[r²SCAN+U] bismuth ferrite (Cm): ΔE_f = -1.53 eV/atom